Calculated properties

Task: estimate the PBEsol result for TiV<sub>11</sub>Ga<sub>3</sub>Si (42-1) (space group Cm).
Answer: surface energy 2.49 J/m²

Q: What does r²SCAN give for Co<sub>4</sub>Be<sub>3</sub>Al (space group Im-3m)?
A: The magnetic moment is 0.00 μB per atom.

Task: estimate the r²SCAN result for KNaTaWO<sub>6</sub> (space group R3m).
Answer: phonon-limited resistivity at 300 K 22.9 μΩ cm

Task: estimate the r²SCAN result for HfTiPt<sub>4</sub>Zn<sub>2</sub> (113) (space group P4/mmm).
Answer: surface energy 1.78 J/m²

Task: estimate the r²SCAN result for FePtAl2 (space group P4/mmm).
Answer: bulk modulus 173 GPa

Q: What does AMSET (on r²SCAN's bands) give for delafossite YCuO2 (space group R-3m)?
A: The mobility of electrons in the photodiode is 38.4 cm²/(V s) and the mobility of holes in the photodiode is 3.7 cm²/(V s).

Task: estimate the r²SCAN+D4 result for W<sub>2</sub>Mo<sub>2</sub>P<sub>3</sub>Te<sub>2</sub> (space group R3m).
Answer: volume 17.9 Å³ per atom

Q: What does Boltzmann equation in r²SCAN give for NiAs-type VTe (space group P6<sub>3</sub>/mmc) (temperature: 300) (remark: without scattering by spins)?
A: The mean lattice thermal conductivity in r2SCAN at 300 K is 11.2 W/(m K), the lattice thermal conductivity in its worst direction at 300 K by the Boltzmann equation in r2SCAN is 10.96 W/(m K) and the ratio of the best direction's lattice thermal conductivity to the worst's at 300 K by the Boltzmann equation in r2SCAN is 1.06.

Q: What does r²SCAN give for L12 LiAl<sub>3</sub> (100)?
A: The surface energy is 1.02 J/m².

Q: What does r²SCAN with the gap of HSE06, with independent particles give for BaTi2SnO6 (space group R3m)?
A: The highest principal refractive index at 532 nm is 2.62.

Q: What does AMSET without the carriers' screening of phonons (r²SCAN's bands fitted to HSE06's, with spin-orbit coupling) give for Tl3Ni4InO14 (space group R-3m) (temperature: 900, bands: hse06, carriers: electrons, doping: 19)?
A: The Seebeck coefficient with 10¹⁹ electrons per cm³ at 900 K by AMSET is -713 μV/K, the peak power factor with electrons at 900 K by AMSET is 11.8 μW/(cm K²), the peak power factor with electrons at 900 K by AMSET along the best axis is 15.1 μW/(cm K²), the ratio of the best axis's peak power factor with electrons at 900 K by AMSET to the worst axis's at that doping is 1.5 and the peak figure of merit with electrons at 900 K for an assumed lattice is 0.90.

Task: estimate the r²SCAN result for LaBiO<sub>2</sub>S (131) (space group Cmcm).
Answer: surface energy 0.70 J/m²

Q: What does r²SCAN give for Cs<sub>2</sub>W<sub>6</sub>Br<sub>3</sub>Cl<sub>11</sub> (10-11) (space group R3)?
A: The surface energy is 0.09 J/m².

Q: What does r²SCAN give for Sc<sub>3</sub>Al<sub>8</sub>Ge (space group C2/m)?
A: The shear modulus is 64 GPa and the Young's modulus is 156 GPa.

Task: estimate the r²SCAN result for Ti<sub>2</sub>GeN (space group P6<sub>3</sub>/mmc).
Answer: formation energy -1.30 eV per atom

Task: estimate the r²SCAN+rVV10 result for LuS<sub>2</sub> (011) (space group P2<sub>1</sub>/c) (remark: may be polar).
Answer: surface energy 0.87 J/m²

Task: estimate the r²SCAN result for Ba3FeMo2O9 (space group P4/mmm).
Answer: density 6.76 g/cm³, energy above competing phases 34 meV/atom, cohesive energy 5.75 eV/atom and states at Fermi level 0.19 per eV per atom

Task: estimate the rev-vdW-DF2 result for MoFeGe (space group F-43m).
Answer: density 8.52 g/cm³, energy above competing phases -62 meV/atom and states at Fermi level 0.04 per eV per atom

Q: What does r²SCAN+rVV10 give for In<sub>4</sub>Se (space group I4/m)?
A: The density is 7.03 g/cm³, the energy above competing phases is 115 meV/atom, the cohesive energy is 2.80 eV/atom and the states at Fermi level is 0.38 per eV per atom.

Q: What does r²SCAN+rVV10 give for Hg<sub>2</sub>ZnIn<sub>6</sub>P<sub>7</sub>S<sub>2</sub> (space group Imm2)?
A: The shear modulus is 21 GPa and the Young's modulus is 58 GPa.

Task: estimate the r²SCAN result for CaBi3Ge3Sb5O24 (space group P3).
Answer: shear modulus 65 GPa and Young's modulus 167 GPa

Task: estimate the ensemble Monte Carlo (on r²SCAN's valleys corrected by HSE06) result for In<sub>2</sub>TeSe<sub>4</sub> (space group I4/m) (remark: with couplings borrowed from higher states).
Answer: mean velocity of electrons over their first 50 nm at 100 kV/cm 0.96 10⁷ cm/s and drift velocity of electrons at 100 kV/cm 0.68 10⁷ cm/s

Q: What does r²SCAN give for the (111) surface of OsIr2Al2Ge5 (space group I4/mmm)?
A: The work function is 4.56 eV.

Task: estimate the r²SCAN result for Na9Cr5O10 (space group P-3m1).
Answer: largest atomic moment 2.44 μB, magnetisation 0.00 T, size of the spin polarisation at Fermi level 0.00 % and lead of parallel spins over the best other order -14 meV per magnetic atom

Q: What does rev-vdW-DF2 give for WMoSe<sub>4</sub> (space group P-6m2)?
A: The density is 8.02 g/cm³ and the energy above competing phases is 1 meV/atom.

Q: What does r²SCAN+U give for CdZn<sub>3</sub>Ni<sub>4</sub>Pd<sub>2</sub>Pt<sub>2</sub>O<sub>16</sub> (space group Pmm2)?
A: The shear modulus is 54 GPa and the Young's modulus is 148 GPa.

Task: estimate the r²SCAN result for YPdGa<sub>2</sub> (space group Cmcm).
Answer: formation energy -0.86 eV per atom

Q: What does r²SCAN give for Li<sub>2</sub>AcAlS<sub>4</sub> (space group P3<sub>1</sub>21)?
A: The density is 3.79 g/cm³, the energy above competing phases is 21 meV/atom and the cohesive energy is 4.56 eV/atom.

Q: What does G0W0 with spin-orbit coupling give for double perovskite Ba<sub>2</sub>InTaO<sub>6</sub>?
A: The theoretical band gap is 6.31 eV.

Task: estimate the HSE06 result for Cu2SiP2 (space group I-42d).
Answer: magnetic moment 0.00 μB per atom

Q: What does r²SCAN give for LiLuMg<sub>2</sub>Cd<sub>4</sub>Te<sub>8</sub> (space group P3m1)?
A: The magnetic moment is 0.00 μB per atom.

Task: estimate the r²SCAN+rVV10 result for Zn<sub>5</sub>In<sub>18</sub>AlO<sub>5</sub>N<sub>19</sub> (001) (space group Pm).
Answer: surface energy 1.37 J/m²